DFT results

Crystal	Method	Remark	Schottky barrier Φ_n [eV]	Schottky barrier Φ_p [eV]
H-terminated diamond(110) contacted by NiSb	r²SCAN with HSE06 band edges	this method failed its lab check	4.87	0.43